First-principles data

α-cristobalite SiO2(101) with 2.4 OSiMe3 and 2.4 OH per nm², intact adsorbed AlEt3, coverage 0.61 per nm²; r2SCAN on r2SCAN+rVV10 geometries (remark: one of several forms of this termination); shift of the vacuum level by the adsorbate (relative to the adsorbate-free surface): 0.43 eV
clean (-111) face of HfO2 in the monoclinic phase, intact adsorbed GaEt3, coverage 0.76 per nm²; r2SCAN on r2SCAN+rVV10 geometries; shift of the vacuum level by the adsorbate (relative to the adsorbate-free surface): -0.03 eV
H-terminated Si(100)-(2×1) (one H per dimer atom), adsorbed product of the step Si-H* + Si(OEt)4 → Si-Si(OEt)3* + EtOH, coverage 0.85 per nm²; r2SCAN on r2SCAN+rVV10 geometries (remark: the product may have lower forms); shift of the vacuum level by the adsorbate (relative to the adsorbate-free surface): -0.40 eV
hydroxylated α-Al2O3 (0001) facet with bridge-bonded OH at a surface concentration of 15.3/nm², intact adsorbed CF3COOH, coverage 0.73 per nm²; r2SCAN on r2SCAN+rVV10 geometries (remark: partly dissociated, with a bond stretched by over 18%); shift of the vacuum level by the adsorbate (relative to the adsorbate-free surface): 0.98 eV